Calculated properties

At the a tunnelling model on r2SCAN (VASP, relaxed) level, sample 13 of Si0.5Ge0.5 contacted by amorphous Ti0.50(Si,Ge)0.50 with the Si atom at site 1 of plane 1 (adjacent to 2 Ge and 2 Si) replaced by B shows a log base 10 of the area-specific contact resistance in Ω cm² of -9.05.
At the r2SCAN (CP2K, on a learned potential's structure, mesh ang: 28, transmission mesh ang: 130) level, Mo Σ11(332) GB + S (interstitial, site 1) shows a specific grain boundary resistance of 1.228 fΩ m².
At the BEEF-vdW (VASP) level, O on Pd(111) exposed to 1 L O2 at 700 K shows an adsorption energy of the last-adsorbed oxygen atoms of -1.22 eV and an average oxygen chemisorption energy of -1.24 eV.
At the RPA (VASP, free layers: 2, layers: 4) level, oxygen on Pt(111) at -0.5% strain shows an incremental adsorption energy of O from 1/2 to 1 ML coverage of 0.62 eV.